DFT results

trigonal Pt₂Ga₃ in No. 164 by DFT (PBEsol) => calculated band gap 0.0 eV
tetragonal tin monophosphide by PET-OMAD-S (machine-learned potential) => ΔHf -0.1 eV per atom
rhombohedral GaInAsSb(112̄0) surface in No. 160, film 8.6 angstroms in thickness by DFT (PBEsol) => ionization energy 4.8 eV
tetragonal Ga₂AlPAs₂ in No. 119 by PET-OMAD-S (machine-learned potential) => lowest Γ-point phonon frequency excluding acoustic modes (imaginary reported as negative) 72.58 cm^-1